Simulation summary

| crystal | symmetry | functional | result |
|---|---|---|---|
| WPdPt2 | P4/mmm | DFT (r2SCAN) | L* 84; a* value -1; b* (CIELAB color) -1; C* (CIELAB color) 1 |
| FrCmPo2 | R-3m | r2SCAN+rVV10 | volume per atom 43.8 A^3/atom |
| Cs3Ac3PuO8 | R-3m | DFT (r2SCAN) | magnitude of the Pu spin magnetic moment with spin-orbit coupling 3.40 Bohr magnetons |
| SrCaAl4 | F-43m | DFT (r2SCAN) | modulus of rigidity (G) 41.8 GPa; modulus of elasticity 100 GPa; Poisson coefficient 0.20; density ρ 2.92 g/cc; incompressibility K 55.7 GPa; universal anisotropy index A^U 0.01 |
| TiRuPtCu | Pmmm | DFT (r2SCAN) | magnetization 0.10 T; spin polarization at the Fermi level -44 % |
| Rb2KLuBr6 | Fm-3m | r2SCAN+rVV10 shifted to the HSE06 gap | long-wavelength refractive index 1.69; electronic contribution to the dielectric constant 2.87; 589 nm refractive index 1.73; reciprocal dispersive power 32; lowest photon energy with direct absorption coefficient α_dir ≥ 1 μm⁻¹ 5.47 eV; calculated energy difference ΔE (absorption onset minus band gap) 0.25 eV |
| TaVGe | Pnma | DFT (r2SCAN) | L* 76; a* value 3; b* (CIELAB color) 0.00; C* (CIELAB color) 3 |
| YCoC2 | Cmcm | DFT (r2SCAN) | reflectivity for light of wavelength 450 nm 48 %; reflectivity for light of wavelength 550 nm 50 %; reflectivity for light of wavelength 633 nm 47 %; reflectivity for light of wavelength 650 nm 46 % |